Computed values

With r2SCAN + Boltzmann transport, we obtain for CrB-type HfAl (remark: this method missed its lab check) an a-axis electron mean free path at 295 K, ρλ/ρ_ph of 4.81 nm, an electron mean free path in the b direction at 295 K, as the ρλ product over the electron-phonon resistivity of 5.21 nm, a λ_c at 295 K, electron mean free path from (ρλ)_c/ρ_ph,c of 5.72 nm, a current-weighted electron mean free path along the a axis at 295 K of 5.54 nm, a current-weighted electron mean free path along the b axis at 295 K of 5.30 nm and a λ_e along c (current-weighted, T = 295 K) of 6.10 nm.
With RPBE + Boltzmann transport, we obtain for D022 Al3V (D022 structure) (remark: the same calculation in r2SCAN missed its lab check) an a-axis electron mean free path at 295 K, ρλ/ρ_ph of 21.8 nm, a λ_c at 295 K, electron mean free path from (ρλ)_c/ρ_ph,c of 19.7 nm, a current-weighted electron mean free path along the a axis at 295 K of 31.2 nm and a λ_e along c (current-weighted, T = 295 K) of 32.0 nm.
Calculations on NiAs-type CuSn in P6_3/mmc with PBEsol + Boltzmann transport (remark: the same calculation in r2SCAN missed its lab check) yield an a-axis electron mean free path at 295 K, ρλ/ρ_ph of 17.3 nm, a λ_c at 295 K, electron mean free path from (ρλ)_c/ρ_ph,c of 15.3 nm, a current-weighted electron mean free path along the a axis at 295 K of 17.8 nm and a λ_e along c (current-weighted, T = 295 K) of 16.8 nm.
With PBEsol + Boltzmann transport, we obtain for Heusler LiAg2In (remark: the same calculation in r2SCAN missed its lab check) a phonon-limited electron mean free path at 295 K, calculated as ρλ divided by the phonon-limited resistivity of 13.6 nm and a current-weighted average mean free path of electrons at 295 K of 14.3 nm.
Calculations on YNi4B in P6/mmm with r2SCAN with spin–orbit coupling + Boltzmann transport (remark: the same calculation in r2SCAN missed its lab check) yield an a-axis electron mean free path at 295 K, ρλ/ρ_ph of 8.60 nm, a λ_c at 295 K, electron mean free path from (ρλ)_c/ρ_ph,c of 9.32 nm, a current-weighted electron mean free path along the a axis at 295 K of 9.90 nm and a λ_e along c (current-weighted, T = 295 K) of 10.0 nm.
With RPBE + Boltzmann transport, we obtain for Heusler Cu2ZrAl in Fm-3m (remark: the same calculation in r2SCAN missed its lab check) a phonon-limited electron mean free path at 295 K, calculated as ρλ divided by the phonon-limited resistivity of 7.15 nm and a current-weighted average mean free path of electrons at 295 K of 7.27 nm.
Calculations on Ni2ScAl in Fm-3m with r2SCAN + Boltzmann transport (remark: this method missed its lab check) yield a phonon-limited electron mean free path at 295 K, calculated as ρλ divided by the phonon-limited resistivity of 6.59 nm and a current-weighted average mean free path of electrons at 295 K of 7.27 nm.
Calculations on CsCl-type AuZn with r2SCAN + Boltzmann transport (remark: this method missed its lab check; the phonons aren't converged; the lattice has imaginary phonons at 295 K in one or more functionals) yield a phonon-limited electron mean free path at 295 K, calculated as ρλ divided by the phonon-limited resistivity of 7.91 nm and a current-weighted average mean free path of electrons at 295 K of 9.27 nm.